DFT results

optB88-vdW//rev-vdW-DF2 predicts that the reaction iPr-amd* + N2H4* → HiPr-amd* + NH2NH* on Cu(111) (HiPr-amd: N,N'-diisopropylacetamidine, iPr-amd: N,N'-diisopropylacetamidinate) (remark: the same calculation in rev-vdW-DF2 missed its lab check) has an activation barrier from the separately adsorbed reactants of 0.58 eV. r²SCAN predicts that C at the O position in α-quartz silica (in the q = -2 charge state) (remark: such values missed their lab check; the frozen core may make Si's shifts 10 to 20% too large) has an initial-state Si 2p binding-energy shift from the perfect crystal (one atom 0.2 Å from the defect's centre) of -2.63 eV, an initial-state Si 2p binding-energy shift from the perfect crystal (one atom 2.8 Å from the defect's centre) of -1.77 eV, an initial-state Si 2p binding-energy shift from the perfect crystal (one atom 2.9 Å from the defect's centre, the lower in value of 2 sorts there) of -2.50 eV, an initial-state Si 2p binding-energy shift from the perfect crystal (one atom 2.9 Å from the defect's centre, the higher in value of 2 sorts there) of -2.40 eV and an initial-state Si 2p binding-energy shift from the perfect crystal (one atom 4.5 Å from the defect's centre) of -3.20 eV. LAK on r2SCAN geometries gives a Zn atom (bonded to 4 O; 3.82 Å from the defect) at an O vacancy (charge +2; the missing O was bonded to 2 In and 1 Ga; nearest metals In at 2.2 Å, Ga at 2.3 Å, In at 2.4 Å, In at 3.3 Å and Ga at 3.6 Å) in amorphous InGaZnO4 of low density (5.53 g/cm³) (remark: such values missed their lab check; a learned potential made the glass) a quadrupole coupling C_Q of ⁶⁷Zn of 20.9 MHz. optB88-vdW//rev-vdW-DF2 gives the reaction SiH2F2* → SiH2F* + F* on Mo/Si-terminated tetragonal MoSi2(110) (remark: the same calculation in rev-vdW-DF2 missed its lab check; it probably has a faster way to split) an activation barrier from the adsorbed reactant of 0.72 eV and an energy of the transition state relative to the gas-phase reactant of -0.41 eV. LDA gives monoclinic P21/c Hf0.5Zr0.5O2 with 6.25% cation-site Sc doping and 1.56% of O sites vacant for charge compensation (epitaxially strained to the (111) plane of the polar phase at 0% biaxial strain, in its own lowest-energy orientation, single Hf15Zr15Sc2O63 SQS) (remark: not checked against measurements; the monoclinic phase is strongly distorted) an energy relative to the polar Pca21 film of 54.2 meV per formula unit. r2SCAN ΔSCF predicts that Cl at the O position neighboring the H interstitial in monoclinic zirconia (P21/c) (charge +2, on the O site with 3 Zr at 2.05 to 2.16 Å, atom: Cl with 5 Zr at 2.44 to 3.29 Å and 9 O at 2.64 to 3.08 Å, part of the defect) (remark: such values missed their lab check, which had only other elements) has a core-level Cl 2p binding-energy shift (relative to Cl on O's site at charge +1) of 0.26 eV, an initial-state part of the Cl 2p shift (relative to Cl on O's site at charge +1) of 0.26 eV and a final-state (screening) part of the Cl 2p shift (relative to Cl on O's site at charge +1) of 0.00 eV. r²SCAN gives Tl on In's site at the antiphase boundary on (110) in InP (F-43m) (after sliding sideways from the ideal structure, charge 0) a Bader charge of Tl (on the site nearest the fault plane) of 0.29 e, a distance from Tl to its nearest atom (on the site nearest the fault plane) of 2.627 Å, a Bader charge of Tl (far from the fault) of 0.56 e, a distance from Tl to its nearest atom (far from the fault) of 2.605 Å and a relaxation volume (far from the fault) of 3.3 Å³. harmonic transition-state theory on r2SCAN+rVV10//rev-vdW-DF2 gives CH3CHCH* → CH3CCH* + H* on Mo(110) (remark: the same calculation in rev-vdW-DF2 missed its lab check on barriers; no saddle, as the path falls straight to the products) a log10 of the backward rate constant in s⁻¹ (300 °C, per site at unit coverages) of 1.2. HSE06 on r2SCAN geometries gives an O atom (bonded to 1 In, 1 Ga and 1 Zn; 3.29 Å from the defect) at an O vacancy (charge +2; the missing O was bonded to 1 Ga and 2 Zn; nearest metals Zn at 1.9 Å, Zn at 2.1 Å, Ga at 2.6 Å, Ga at 3.1 Å and Zn at 3.2 Å) in amorphous InGaZnO_x (In/Ga/Zn molar ratio 1/1/2) (remark: such values missed their lab check; a learned potential made the glass) a quadrupole coupling C_Q of ¹⁷O of 6.24 MHz. PBEsol on HSE06 geometries gives Fe at the Si position in sinoite (disilicon dinitride oxide) (charge 0, spin 2, about C1 symmetry, nucleus: Si with 1 O at 1.62 Å and 3 N at 1.70 to 1.73 Å, 3.11 Å from the atom with the most spin) (remark: the isotropic part lacks core polarization) an isotropic ²⁹Si hyperfine coupling a of -6.00 MHz and an axial ²⁹Si hyperfine coupling b (A∥ = a + 2b) of -0.75 MHz. r²SCAN predicts that interstitial Al in Al2La (Fd-3m) (remark: another form may be the real one) has a relaxation volume (192-site supercell) of 38.8 Å³ and a distance from the defect atom to the nearest Al atom of 2.42 Å. r2SCAN+rVV10 gives one H2O molecule in organosilica glass (SiCOH) with Si:CH3 = 3:2 (model composition Si27C18O45H54) (at one supercell's bottleneck, with a closest H–O contact of 2.07 Å and its centre 1.61 Å from the nearest atom of the empty host) (remark: the glass is a bond-switching model; a lower path may be missing) a length of the hop over the barrier of 2.7 Å, a largest net move of an atom of the glass in the hop over the barrier of 0.7 Å, a barrier of that single hop from its shallower side (at coarser settings) of 0.04 eV and a barrier of that single hop from its deeper side (at coarser settings) of 0.15 eV. one-shot HSE06 on r2SCAN+rVV10 orbitals and geometries gives a freestanding (011)-oriented monoclinic HfO2 (P21/c) thin film with a thickness of 8 cation layers (1 O replaced by 2 F apiece on each surface per 37 Å² cell) (remark: not checked against measurements; the k-mesh can miss a band edge) an electron affinity (from the bulk band edge, mean of both faces) of 3.29 eV. ωB97M-V//ωB97X-D3(BJ) gives gaseous MoCpH2 (name: (cyclopentadienyl)dihydridomolybdenum) a Mo 4d share of the orbital emptied by vertical ionization of 77 %, a H 1s share of the orbital emptied by vertical ionization of 10 %, a C 2p share of the orbital emptied by vertical ionization of 7 % and a root-mean-square radius of the orbital emptied by vertical ionization of 1.4 Å. r2SCAN+rVV10//rev-vdW-DF2 gives the reaction Ru(EtCp)2* → Ru(EtCp)* + (EtCp)* on Ru(10-15) precovered with 1.2 (EtCp) per nm² (1.69 nm² cell) (remark: the same calculation in rev-vdW-DF2 missed its lab check on clean surfaces' barriers) an energy of the transition state relative to the gas-phase reactant of -2.61 eV and an energy of the transition state less that on the clean surface, both relative to the gas of 0.96 eV. HSE gives an O vacancy near the interface of amorphous HfO2 on amorphous InGa3Zn2O8 (2.6 Å into the amorphous InGa3Zn2O8 from interface 2, at a site bonded to 1 Ga + 1 In + 1 Zn) (remark: one site in one model; a metastable level; the glass itself may hold the carrier; this method missed its lab check) a transition level above valence band of amorphous InGa3Zn2O8 (+1/0) of 2.38 eV, a transition level below conduction band of amorphous InGa3Zn2O8 (+1/0) of 0.48 eV, a transition level above valence band of amorphous HfO2 (+1/0) of 2.24 eV and a transition level below conduction band of amorphous HfO2 (+1/0) of 3.32 eV.